{"compound": "C54 TiSi₂", "space_group": "Fddd", "system": "(010) biaxial strain, ε = +1%", "method": "HSE", "density of states within about 0.2 eV of the Fermi level [states/eV per atom]": 0.290}
{"compound": "GaAlSc₂N₄", "space_group": "C2/m", "system": "(001) biaxial strain, ε = +1.2%", "method": "r²SCAN", "longest distance from N to its first shell of neighbours [Å]": 2.238, "strain normal to the (001) plane [%]": -0.981}
{"compound": "AuRaSF", "space_group": "P4/nmm", "method": "MS-PBEl", "volume [Å³/atom]": 22.3}
{"compound": "IrYH₆", "space_group": "R-3m", "method": "r²SCAN", "remark": "without LO-TO splitting", "highest zone-center phonon [cm-1]": 2219}
{"compound": "NaLiZnS2", "space_group": "P3m1", "method": "HSE", "volume [Å³/atom]": 18.4}
{"compound": "Mg₆TeS₅", "space_group": "Pm", "method": "DD-r²SCANH", "calculated band gap [eV]": 3.77}
{"compound": "SnIrHfLi", "space_group": "F-43m", "method": "DFT-LDA", "volume [Å³/atom]": 16.0}
{"compound": "Sc₂LaNS₂", "space_group": "P-3m1", "method": "MACE-MPA-0 (machine-learned potential)", "shear modulus (Hill average) [GPa]": 59.83, "Young's modulus (Hill average) [GPa]": 148.8, "elastic constant C11 [GPa]": 163.8, "elastic constant C12 [GPa]": 58.77, "elastic constant C13 [GPa]": 63.79, "elastic constant C33 [GPa]": 171.5}
{"compound": "In₆N₃PAs₂", "space_group": "P31m", "method": "PET-MAD-S 1.6 (machine-learned potential)", "volume [Å³/atom]": 21.0}
{"compound": "WSTe", "space_group": "R3m", "system": "under 2 GPa", "method": "rev-vdW-DF2", "remark": "without LO-TO splitting", "highest zone-center phonon [cm-1]": 390}
{"compound": "MnBiSbO6", "space_group": "P312", "method": "r²SCAN", "volume [Å³/atom]": 12.7}
{"compound": "CuLaSi", "space_group": "P6₃/mmc", "system": "-4.5% [11-20] uniaxial strain", "method": "r²SCAN", "mean transverse strain [%]": 1.633}